Calculated properties

Fe₂Mn₅ (Cmmm, No. 65) by DFT (r2SCAN) -> mass density 6.95 g/cm3, E_hull (compound itself excluded from the hull) 78 meV per atom, cohesive energy (E_coh) 3.56 eV atom⁻¹, electronic DOS g(E_F) 0.57 per eV per atom
Ga₄Te₁₁Zn₉ (Pm, No. 6) by r2SCAN+rVV10 -> mass density 5.60 g/cm3, cohesive energy (E_coh) 2.73 eV atom⁻¹
CsKSb (R3̄m, No. 166) by DFT (r2SCAN) -> mass density 3.50 g/cm3, E_hull (compound itself excluded from the hull) 47 meV per atom, cohesive energy (E_coh) 1.90 eV atom⁻¹
MgMoN₄W (P2/m, No. 10) by DFT (r2SCAN) -> mass density 8.91 g/cm3, E_hull (compound itself excluded from the hull) 35 meV per atom, cohesive energy (E_coh) 5.71 eV atom⁻¹
IrNdOs₃Sb₁₂ (R3̄, No. 148) by DFT (r2SCAN) -> mass density 9.61 g/cm3, E_hull (compound itself excluded from the hull) -8 meV per atom
O₈PbPt₄Rh₃ (R3̄m, No. 166) by DFT (r2SCAN) -> mass density 11.56 g/cm3, E_hull (compound itself excluded from the hull) 167 meV per atom, cohesive energy (E_coh) 4.65 eV atom⁻¹, electronic DOS g(E_F) 0.22 per eV per atom
Ba₂IP (R3̄m, No. 166) by r2SCAN+rVV10 -> mass density 4.50 g/cm3, E_hull (compound itself excluded from the hull) -84 meV per atom, cohesive energy (E_coh) 4.07 eV atom⁻¹; vs experiment: density = 4.48 g/cm³ (anti-α-NaFeO2 type)
Cd₄O₅Tl (R3̄m, No. 166) by DFT (r2SCAN) -> mass density 8.95 g/cm3, cohesive energy (E_coh) 3.14 eV atom⁻¹, electronic DOS g(E_F) 0.268 per eV per atom
CdZnSbAs (P212121) by DFT (r2SCAN) -> mass density 6.44 g/cm3, E_hull (compound itself excluded from the hull) 45 meV per atom, cohesive energy (E_coh) 2.11 eV atom⁻¹
Sr2PrY2As4Br (P63/mmc) by r2SCAN+rVV10 -> mass density 5.17 g/cm3, E_hull (compound itself excluded from the hull) 32 meV per atom
LiRuAlSi (F-43m) by DFT (r2SCAN) -> mass density 5.32 g/cm3, cohesive energy (E_coh) 4.47 eV atom⁻¹, electronic DOS g(E_F) 0.607 per eV per atom
IrRe₈W (Amm2, No. 38) by DFT (r2SCAN) -> mass density 21.01 g/cm3, E_hull (compound itself excluded from the hull) 73 meV per atom, cohesive energy (E_coh) 7.58 eV atom⁻¹, electronic DOS g(E_F) 0.76 per eV per atom
quartz-type BO₄P by r2SCAN+rVV10 -> mass density 3.10 g/cm3, E_hull (compound itself excluded from the hull) 18 meV per atom, cohesive energy (E_coh) 6.04 eV atom⁻¹; vs experiment: density = 3.069 g/cm³ (quartz type, X-ray density)
KLiCrO4 (Cc) by DFT (r2SCAN) -> mass density 2.50 g/cm3, E_hull (compound itself excluded from the hull) -3 meV per atom, cohesive energy (E_coh) 4.62 eV atom⁻¹
Hf₄Sb₅Te₃ (Pmm2, No. 25) by DFT (r2SCAN) -> mass density 9.35 g/cm3, E_hull (compound itself excluded from the hull) 24 meV per atom, cohesive energy (E_coh) 4.39 eV atom⁻¹, electronic DOS g(E_F) 0.32 per eV per atom
O₈RuTi₃ (P2/m, No. 10) by r2SCAN+U -> mass density 4.90 g/cm3, E_hull (compound itself excluded from the hull) 36 meV per atom
NbNiO₆Sb (P4̄2₁m, No. 113) by r2SCAN+U -> mass density 6.03 g/cm3, E_hull (compound itself excluded from the hull) 32 meV per atom
Ba₂MoO₄ (I4/mmm, No. 139) by DFT (r2SCAN) -> mass density 6.57 g/cm3, E_hull (compound itself excluded from the hull) -9 meV per atom, cohesive energy (E_coh) 5.71 eV atom⁻¹, electronic DOS g(E_F) 0.19 per eV per atom
Ga₂Ir₂Mg (P3̄m1, No. 164) by r2SCAN+rVV10 -> mass density 11.31 g/cm3, E_hull (compound itself excluded from the hull) 183 meV per atom, cohesive energy (E_coh) 4.96 eV atom⁻¹, electronic DOS g(E_F) 0.42 per eV per atom
FeCr(BO3)2 (R-3) by r2SCAN+U -> mass density 4.24 g/cm3, E_hull (compound itself excluded from the hull) 0 meV per atom
AuLiMgPtSb₂ (Pmm2, No. 25) by r2SCAN+rVV10 -> mass density 8.90 g/cm3, E_hull (compound itself excluded from the hull) 19 meV per atom, cohesive energy (E_coh) 3.76 eV atom⁻¹, electronic DOS g(E_F) 0.34 per eV per atom
GaYZn (P6₃mc, No. 186) by revTPSS -> mass density 6.36 g/cm3, electronic DOS g(E_F) 0.16 per eV per atom
SbTe₃ (R3̄m, No. 166) by vdW-DF3-opt2 -> mass density 6.53 g/cm3, E_hull (compound itself excluded from the hull) 24 meV per atom, electronic DOS g(E_F) 0.10 per eV per atom
Ge₂S₂Sr (P3̄m1, No. 164) by r2SCAN+rVV10 -> mass density 3.76 g/cm3, E_hull (compound itself excluded from the hull) 85 meV per atom, cohesive energy (E_coh) 4.32 eV atom⁻¹, electronic DOS g(E_F) 0.03 per eV per atom